First-principles data

## Al₇As₂Sb₅ [P1], neutral missing Sb atom (VSb) (site 4 of 5), simulation box of 42 atoms
r²SCAN results
remark: doubtful: the moment doesn't fit the electron count, so bands are partly filled on this k-mesh
M_tot per cell: 0.778 μB
maximum site-projected spin moment: 0.101 μB

## Ga₇InSe₆S₂ [P3m1], Zn substitutional on In (ZnIn), 1/4 substitution
HSE06+D3(BJ) results
remark: doubtful
M_tot per cell: 0.500 μB
maximum site-projected spin moment: 0.106 μB

## Pt₃Ni₄Ge₄ (platinum nickel germanide) [P3m1], Fe substitutional on Pt (FePt) (14-fold site), 1/9 substitution
r²SCAN results
remark: doubtful
M_tot per cell: 2.032 μB

## Sn₃Ge₁₁Si₂ [P3m1], neutral missing Sn atom (VSn) (site 2 of 3), simulation box of 48 atoms
GGA-PBEsol results
remark: doubtful
M_tot per cell: 0.215 μB
maximum site-projected spin moment: 0.025 μB

## Ga₅Al₃Sb₈ (gallium aluminum antimonide) [Cm], neutral Sb-on-Ga antisite (SbGa) (site 3 of 5), simulation box of 48 atoms
GGA-PBEsol results
remark: doubtful
M_tot per cell: 0.371 μB
maximum site-projected spin moment: 0.037 μB

## MnCr₂Se₄ (manganese chromium selenide) [P1̄], neutral Se self-interstitial (Seᵢ), simulation box of 28 atoms
DFT-LDA results
remark: doubtful
M_tot per cell: 0.494 μB
maximum site-projected spin moment: 4.114 μB

## SrBi₂S₄ (strontium bismuth sulfide) [Cmcm], As substitutional on S (AsS) (next to 4 Bi), dopant: As, 4.17%
r²SCAN results
M_tot per cell: 1 μB
maximum site-projected spin moment: 0.581 μB

## PbC₂N₂S₂ [C2/c], neutral N-on-C antisite (NC), simulation box of 28 atoms
DFT-LDA results
M_tot per cell: 1 μB
maximum site-projected spin moment: 0.480 μB

## Ga8Se3S5 [P1], Cl substituting for Se (site 1 of 3), 1 in 6
r²SCAN+D3(BJ) results
remark: doubtful: the moment doesn't fit the electron count, so bands are partly filled on this k-mesh
M_tot per cell: 0.778 μB
maximum site-projected spin moment: 0.077 μB

## Zn₈SSe₇ [P1], Fe substitutional on Zn (FeZn) (site 3 of 6), 1/24 substitution
r²SCAN+rVV10 results
M_tot per cell: 4 μB
maximum site-projected spin moment: 3.430 μB

## Ba₂ZrTiO₆ (barium zirconium titanium oxide) [Fm3̄m], La substitutional on Zr (LaZr), 1/4 substitution
N12 results
remark: doubtful
M_tot per cell: 0.999 μB

## LiLa₂FeO₆ (lithium lanthanum iron oxide) [R3̄], F substitutional on O (FO), 1/24 substitution
r²SCAN+rVV10 results
remark: not the ground state
M_tot per cell: 11 μB
maximum site-projected spin moment: 2.400 μB

## chalcopyrite CdSiAs₂ [I4̄2d], Ge substitutional on As (GeAs), 1/16 substitution
WC results
M_tot per cell: 0.925 μB
maximum site-projected spin moment: 0.098 μB

## 15R-SiC [R3m], vanadium substitutional on Si (site 5 of 5), 1/35 substitution
r²SCAN+D3(BJ)-ATM results
remark: doubtful: the cell isn't fully relaxed
M_tot per cell: 1 μB
maximum site-projected spin moment: 0.828 μB

## ilmenite-type MgGeO3 [R-3], As substituting for Ge, 1 in 8
r²SCAN results
M_tot per cell: 0.999 μB
maximum site-projected spin moment: 0.259 μB

## eitelite MgNa₂C₂O₆, neutral missing Mg atom (VMg), simulation box of 44 atoms
r²SCAN results
M_tot per cell: 2 μB
maximum site-projected spin moment: 0.134 μB